Compound & System & Functional & Remark & Energy of the transition state less that on the clean surface, both relative to the gas [eV] \\
\hline
the reaction CH3CH2OH* → CH3CHOH* + H* on Mo(110) precovered with 10.7 CO per nm² & 1.12 nm² cell & optB88-vdW//rev-vdW-DF2 & the same calculation in rev-vdW-DF2 missed its lab check on clean surfaces' barriers; it binds differently on the clean surface & 1.11 \\
the reaction Co(Me-amd)2* → Co(CH3NC(CH3)NCH2)(Me-amd)* + H* on Co/Si-terminated CoSi(100) precovered with 6.4 Cl per nm² & 1.56 nm² cell, Me-amd: N,N'-dimethylacetamidinate & optB88-vdW//rev-vdW-DF2 & the same calculation in rev-vdW-DF2 missed its lab check on clean surfaces' barriers; the barrier may be far too high, as the path may not begin at the reactant's lowest pose; the surface itself rearranges; the layer rearranges into a higher form than its reference, and a lower one may exist; the barrier may be too low, as DFT didn't follow the whole path; the clean surface was searched harder than the layer & 2.12 \\
SiCl$_{4}$* → SiCl$_{3}$* + Cl* on I-precovered, Si-terminated Mo$_{3}$Si(110) (5.9 I/nm²) & slab cell with a surface area of 1.35 nm² & RPBE//rev-vdW-DF2 & the layer rearranges into a higher form than its reference, and a lower one may exist; DFT didn't follow the whole path; the clean surface's value is doubtful & 3.31 \\
acac ligand detachment from Ru(acac)3* to give Ru(acac)2* + acac* on Ru(10$\bar{1}$5) with O preadsorbed at 5.9 × 10¹⁴ atoms/cm² & 1.69 nm² cell, acac: acetylacetonate & rev-vdW-DF2 & this method missed its lab check on clean surfaces' barriers; the layer rearranges into a higher form than its reference, and a lower one may exist; the search may have missed a lower arrangement of the layer; the clean surface was searched harder than the layer & 2.47 \\
the reaction Ni(CH2CHCH2)2* → Ni(CH2CHCH2)* + CH2CHCH2* on Ni-terminated δ-Ni2Si(100) (axes b < a < c) precovered with 13.4 Si per nm² & 1.05 nm² cell & optB88-vdW//rev-vdW-DF2 & the same calculation in rev-vdW-DF2 missed its lab check on clean surfaces' barriers; the surface itself rearranges; the clean surface was searched harder than the layer; it binds differently on the clean surface & -0.13 \\
SiH$_{3}$Cl* → SiH$_{2}$Cl* + H* on W-precovered, Si-terminated tetragonal WSi$_{2}$(112) (18.5 W/nm²) & slab cell with a surface area of 1.24 nm² & RPBE//rev-vdW-DF2 & the surface itself rearranges; the layer rearranges into a higher form than its reference, and a lower one may exist; the layer is metastable; only an estimate, as no saddle converged; a reactant or product has no intact minimum; the clean surface's value is doubtful; it binds differently on the clean surface & -2.42 \\
adsorbed Al(CH$_{3}$)$_{2}$Cl splitting into adsorbed Al(CH$_{3}$)Cl and adsorbed CH$_{3}$ on the Al-terminated (100) facet of RuAl, precovered with 6.5 CH$_{3}$ nm⁻² & slab cell with a surface area of 1.07 nm² & rev-vdW-DF2 & this method missed its lab check on clean surfaces' barriers; the saddle has no imaginary mode on a rigid slab; the layer rearranges into a higher form than its reference, and a lower one may exist; it binds differently on the clean surface & 1.77 \\
reaction Ni(EtCp)2* → Ni(cyclo[C(CHCH3)CHCHCHCH])(EtCp)* + H* on Ni/Si-terminated NiSi(111) precovered with 2.6 N(CH3)2 per nm² & slab cell with a surface area of 1.54 nm² & RPBE//rev-vdW-DF2 & - & 1.50 \\